a vacuum-separated ZrO2 (100) slab containing 6 cation planes and constructed from the non-centrosymmetric orthorhombic structure (space group Pca2_1) (polar axis c, 1×2 cell, bare, doped with 1 Hf for Zr per 51 Å² cell, dopants in the outermost cation layer) was studied in r²SCAN on r²SCAN+rVV10 geometries (remark: the same calculation in r2SCAN+rVV10 missed its lab check; the doped film is only metastable; the doped film is only metastable with the dopants in the middle), where its segregation energy from the film's middle (negative if favorable) equals 0.075 eV per Hf.